With r²SCAN with semicore states, we obtain for a Zn atom (bonded to 4 O at 1.94 to 2.07 Å) in amorphous-phase InGaZnO<sub>4</sub> (no defects, quench #5) (remark: such values missed their lab check; a learned potential made the glass) a quadrupole coupling C_Q of ⁶⁷Zn of 19.3 MHz.
Calculations on a Zn atom (bonded to 4 O; to 5 O without the defect; 2.07 Å from the defect) at an O vacancy (charge 0; the missing O was bonded to 1 In and 3 Zn; nearest metals Zn at 1.7 Å, In at 1.9 Å, Zn at 2.1 Å, Zn at 2.4 Å and Zn at 3.2 Å) in In-Zn-O in the amorphous phase (In:Zn at. ratio 1:3) with HSE06 on r²SCAN geometries (remark: such values missed their lab check; a learned potential made the glass; it may ionize in a larger cell; the sign means little, as η is near 1) yield a quadrupole coupling C_Q of ⁶⁷Zn of 25.0 MHz.